Simulation summary

Formula; Space group; System; Theory; Remark; Result
tetragonal Mo₂N; No. 141; antimony interstitial migration; r2SCAN; -; "Bader charge of Sb (in the lowest state) -0.28 e; magnetic moment of Sb (in the lowest state) 0 μB; relaxation volume (in the lowest state) 27.8 Å³; shortest Sb-Mo distance (in the lowest state) 2.44 Å; shortest Sb-N distance (in the lowest state) 2.84 Å"
hexagonal NbN; No. 187; antimony diffusion by exchange with a vacancy, substituting for N, as a complex with a vacant N site; r2SCAN; a structure wasn't relaxed in its final electronic state; "Bader charge of Sb (at the transition state) -0.71 e; magnetic moment of Sb (at the transition state) 0 μB; relaxation volume (at the transition state) 23.3 Å³; shortest Sb-Nb distance (at the transition state) 2.44 Å; shortest Sb-N distance (at the transition state) 2.96 Å"
hexagonal TaN; No. 187; antimony diffusion by exchange with a vacancy, substituting for Ta, as a complex with a vacant Ta site; r2SCAN; -; "Bader charge of Sb (at the transition state) 1.00 e; magnetic moment of Sb (at the transition state) 0.01 μB; relaxation volume (at the transition state) 4.6 Å³; shortest Sb-N distance (at the transition state) 2.22 Å; shortest Sb-Ta distance (at the transition state) 2.78 Å"
amorphous W₂C with one W atom replaced by Sb; -; average over sites; r2SCAN; a learned potential made the glass; "Bader charge of Sb 0.10 e; Bader volume of Sb 18.1 Å³; magnetic moment of Sb 0 μB; distance from Sb to its nearest atom 2.49 Å"
hydroxylated α-Al2O3(0001), with 15.3 bridging OH per nm²; -; "Sb atom (in C4H10O2Sb; bonded to 2 O, and to O of the surface) of the adsorbed product of the step O-H* + Sb(OEt)3 → O-Sb(OEt)2* + EtOH, coverage 0.73 per nm²"; r²SCAN on r²SCAN+rVV10 geometries; "the product may have lower forms; less sure, as electrons probably drifted into a level that the hole pulls down"; "Bader charge of Sb (with the core hole, counting its charge) 2.29 e; adsorbate's gain of Bader electrons with the core hole (which overstates the charge transfer) 0.31"
interstitially incorporated Sb in amorphous Pd₈₀Si₂₀; -; optimized from starting points in the largest free-volume pockets, avg. over sites; r2SCAN; a learned potential made the glass; "Bader charge of Sb (at the easiest hop's saddle) 0.70 e; Bader volume of Sb (at the easiest hop's saddle) 16.7 Å³; magnetic moment of Sb (at the easiest hop's saddle) 0 μB; distance from Sb to its nearest atom (at the easiest hop's saddle) 2.51 Å"
trigonal V₂N; No. 162; antimony diffusion by exchange with a vacancy, substituting for V, as a complex with a vacant V site; r2SCAN; -; "Bader charge of Sb (in the lowest state) -0.70 e; magnetic moment of Sb (in the lowest state) 0 μB; relaxation volume (in the lowest state) 7.2 Å³; shortest Sb-V distance (in the lowest state) 2.48 Å; shortest Sb-N distance (in the lowest state) 2.90 Å"